| compound | space group | case | theory | remark | result |
|---|---|---|---|---|---|
| clean (110) surface of RuAl | - | surface Ru atom (bonded to 6 Al and 4 Ru, and to O of the adsorbate; level with the adsorbate-free surface's top heavy atom) beside intact adsorbed EtCOOH, coverage 1.00 per nm² | r²SCAN+rVV10 | - | shortest bond length Ru-Al 2.52 Å; longest bond length Ru-Al 2.67 Å; shortest bond length Ru-Ru 2.90 Å; longest bond length Ru-Ru 3.01 Å; bond length Ru-O (to the adsorbate) 2.22 Å |
| Ag | - | diffusion of silver-site copper via silver vacancies, path: the lowest for long-range travel | r2SCAN meta-GGA | a rival form or path lies close; the same calculation in PBEsol missed its lab check | lowest principal value of the saddle's elastic dipole less the ground state's orientation average (positive if it expands the crystal) 0.1 eV; middle principal value of the saddle's elastic dipole less the ground state's orientation average (positive if it expands the crystal) 1.7 eV; highest principal value of the saddle's elastic dipole less the ground state's orientation average (positive if it expands the crystal) 4.7 eV |
| gas-phase dissociative ionization e⁻ + CH2=CMeCOOMe → CH3C(CH2)C(O)OCH2⁺ + H + 2 e⁻ | - | parent molecule: methyl methacrylate | CCSD(T)//ωB97X-D3(BJ) | - | thermochemical threshold energy at 0 K 11.25 eV |
| 4H-SiC (P63mc) doped with 3.8×10²⁰ cm⁻³ N (0.781% of the C sublattice) | - | periodic array of neutral dopants, site beside 4 Si (hexagonal), at the undoped r2SCAN lattice, site symmetry 3m, no spin-orbit coupling | TASK on r²SCAN geometries | the same calculation in HSE06 missed its lab check; another form is close in energy, and other methods may prefer it | Fermi level above the valence band edge 3.172 eV; optical effective mass of the electrons 0.406 m_e; unscreened plasma energy 1.13 eV |
| ordered Hf0.5Zr0.5O2 | Pc, monoclinic | carbon dopant on an oxygen site (C_O), polar orthorhombic phase, Hf and Zr in alternate (001) planes, charge -1, spin 1/2, on the O site with 2 Hf and 2 Zr at a mean 2.19 Å, about C1 symmetry, nucleus: Hf with 7 O at 2.04 to 2.25 Å, 4.23 Å from the atom with the most spin | PBEsol on HSE06 geometries | this charge is never the stable one; the isotropic part lacks core polarization | isotropic ¹⁷⁷Hf hyperfine coupling a 11.8 MHz; axial ¹⁷⁷Hf hyperfine coupling b (A∥ = a + 2b) 0.79 MHz |
| oxygen vacancy in amorphous indium–zinc oxide (In:Zn atomic ratio 1:1) | - | 162-atom sample no. 6, Fermi level at the conduction band minimum, against ½O2 | HSE06 (relaxed in HSE06) | a learned potential made the glass; not checked against measurements | formation energy at the most stable site (charge +2) 1.97 eV; formation energy at the most stable site (charge 0) 2.31 eV |
| amorphous Ga-Zn oxide (Ga:Zn = 5:1) | - | Ga atom (with a share of the trapped electrons; neighbours O at 1.85, 1.88 and 1.91 Å; nearest metal Ga at 2.48 Å; 3.45 Å from the defect) at interstitial H (charge -1; as a hydroxyl; nearest metals Ga at 2.6 Å, Zn at 2.7 Å, Ga at 3.1 Å, Ga at 3.2 Å and Ga at 3.3 Å) | r²SCAN ΔSCF | not checked against measurements; a learned potential made the glass; metals trap two of the electrons, and in HSE06 such forms are almost never as stable as charge +1; includes a lasting rearrangement of the glass; without the cell's charged background, about 0.2 eV higher per unit of positive charge | core-level Ga 2p binding-energy shift (relative to its element's mean in the defect-free film) -0.52 eV |
| Si(001)-(2×1):H surface, apart from the reacting sites | - | reaction BCl3(g) → BCl2* + Cl* (dissociative adsorption) at neighbouring atoms of two dimers in one row (bare Si and bare Si), 2.36 nm² cell | r²SCAN+rVV10 | not checked against measurements | reaction energy (from the separated reactants to the product) -2.56 eV |
| gaseous RuO(OH) | - | name: hydroxooxoruthenium | r²SCAN-D4//ωB97X-D3(BJ) | a ground state's spin is unsure | electronic energy of the quartet relative to the doublet -0.03 eV |
| bond scission in Mo(NH2)Br2* to give MoBr2* and NH2* on a β-Mo2N(001) slab terminated by Mo and N atoms | - | - | RPBE//rev-vdW-DF2 | - | activation barrier from the adsorbed reactant 0.38 eV |
| Al surface vacancy on CsCl-structured RhAl(210) with Al termination | - | ideal cut, lowest-energy termination | r²SCAN + transition-state theory with r²SCAN vibrations | this method missed its lab check on pure metals' adatoms | log10 of the defect's own diffusion coefficient in cm²/s at 300 °C (along [001]) -13.3; log10 of the surface mass-transport diffusivity δD in cm³/s at 100 °C (along [001], stoichiometric crystal) -33.0; log10 of the surface mass-transport diffusivity δD in cm³/s at 300 °C (along [001], stoichiometric crystal) -24.7; log10 of the surface mass-transport diffusivity δD in cm³/s at 400 °C (along [001], stoichiometric crystal) -22.4 |
| cyclo[CH2CH2CH2CH2CH](ads) on Mo(321) | - | - | optB88-vdW//rev-vdW-DF2 | the same calculation in rev-vdW-DF2 missed its lab check | formation energy (against CH4(g) and H2(g)) 2.60 eV |
| Si–Cl hydrolysis of SiH3-Cl (aqueous, HF-assisted) | - | 3 further explicit waters, etchant at 1 mol/L, associative path | ωB97M-V/SMD//B3LYP-D4 | this method missed its lab check; the change with temperature is unreliable | Gibbs energy barrier at 80 °C (largest rise from the reactants or any minimum reached first) 41.9 kJ/mol; log10 of the Eyring rate per bond in s⁻¹ (80 °C, 1 mol/L of etchant) 6.7 |
| Nb | Im-3m, cubic | freestanding 0.67-nm-thick (111)-oriented thin film, 7 atomic layers | PBEsol on rescaled r²SCAN geometries | not checked against measurements | excess energy over the bulk crystal (0 K) 0.881 eV/atom; excess energy per nominal surface area (0 K) 2.64 J/m² |
| F/a-Al2O3 at 7.2 F atoms nm⁻² | - | Al atom (in C2H6Al; bonded to 2 C, and to 2 F of the surface) of reacted AlMe3 (split into C2H6Al (on F) and CH3 (on Al)), coverage 0.90 per nm² | r²SCAN ΔSCF on r²SCAN+rVV10 geometries | not checked against measurements; one small patch, and a learned potential made the glass; the surface is metastable, as it has a lower form; other products may be lower | core-level Al 2p3/2 binding-energy shift (relative to Al bonded to 3 C in gaseous AlMe3) 1.53 eV; initial-state part of the Al 2p3/2 shift (relative to Al bonded to 3 C in gaseous AlMe3) 2.13 eV; final-state (screening) part of the Al 2p3/2 shift (relative to Al bonded to 3 C in gaseous AlMe3) -0.60 eV |
| gaseous SiF4(NMe3) | - | name: tetrafluoro(trimethylamine)silicon | ωB97M-V//ωB97X-D3(BJ) | not checked against measurements; the ion is at best metastable; a dipole-bound anion wouldn't show in this basis | adiabatic electron affinity (the anion is in loosely held pieces) -0.82 eV |
| Si:HfO2 in the antipolar Pbca phase, 3.12 cation% Si | - | stress-free, one quasi-random Hf31SiO64 cell | r²SCAN+rVV10 | - | effective coordination number of Si 4.7; mean bond length of Si 1.771 Å; effective coordination number of Hf 6.8; mean bond length of Hf 2.132 Å; effective coordination number of O 3.3; mean bond length of O 2.109 Å |
| a-InGaZnO (In:Ga:Zn = 1:4:1) | - | In atom (bonded to 5 O at 2.03 to 2.27 Å) (the lower in coupling of 2 such), defect-free, quenched sample 2 | r2SCAN meta-GGA | such values missed their lab check, which had only other elements; a learned potential made the glass | quadrupole coupling C_Q of ¹¹⁵In -297 MHz; field-gradient asymmetry η 0.80 |
| elementary step CH3CH2OH* → CH3CH2O* + H* on F-covered Ir(111) with 11.6 preadsorbed F atoms per nm² | - | 1.03 nm² cell | rev-vdW-DF2 | this method missed its lab check on clean surfaces' barriers; any barrier to entering the layer is left out | energy of the transition state relative to the gas-phase reactant -0.60 eV |
| Y5Ni2Bi | I4/mcm | r2SCAN structure | LAK | - | product ρλ of resistivity and mean free path (constant mean free path, along a) 30.6 ×10⁻¹⁶ Ω m²; product ρλ of resistivity and mean free path (constant mean free path, along c) 29.5 ×10⁻¹⁶ Ω m²; product ρλ of resistivity and mean free path (constant mean free path, from the conductivity's mean over directions) 30.2 ×10⁻¹⁶ Ω m² |
| O vacancy close to the SiO2/GaN interface for the two polar orientations of GaN | - | 0.7 Å into the amorphous SiO2 from interface 1, the Ga face, (0001), of GaN against SiO2, total charge 0, reaction: the O vacancy + H2 → 2 H on its cations | HSE06 hybrid DFT | one path at one site in one model; not checked against measurements | energy of the initial state relative to the neutral site alone and H2 in the gas 0.04 eV; energy of the transition state relative to the neutral site alone and H2 in the gas 0.43 eV; energy of the final state relative to the neutral site alone and H2 in the gas -1.28 eV |
| glassy In2O3 | - | O atom (bonded to 4 In; 2.74 Å from the defect) at an O vacancy (charge +2; the missing O was bonded to 4 In; nearest metals In at 2.3 Å, In at 2.5 Å, In at 2.5 Å, In at 2.6 Å and In at 3.1 Å) | r2SCAN meta-GGA | not checked against measurements; a learned potential made the glass; without the cell's charged background, about 0.2 eV higher per unit of positive charge; with the core hole its sign may differ | initial-state O 1s binding-energy shift (relative to its element's mean in the defect-free film) 0.06 eV; initial-state O 1s binding-energy shift (relative to the same atom without the defect) 0.27 eV |
| Si4O5N2/Si(001) | - | Si atom (bonded to 3 Si at 2.36 to 2.41 Å; 2.3 Å from the defect's centre; 3.2 Å into the Si from the interface) at a Si vacancy (charge 0; 1.8 Å into the Si from the interface) in a stack | r²SCAN ΔSCF on HSE06 geometries | atoms' shifts narrowly missed their lab check; one small model of the interface; atoms move off their sites; the frozen core made Si's shifts 12% too large in test molecules | core-level Si 2p binding-energy shift (relative to the mean line inside the Si without the defect) -0.91 eV |
| the gas-phase dissociation CN → N + C | - | parent molecule: cyano radical | PBE0-D3(BJ)//ωB97X-D3(BJ) | not checked against measurements | bond dissociation energy at 0 K 7.60 eV |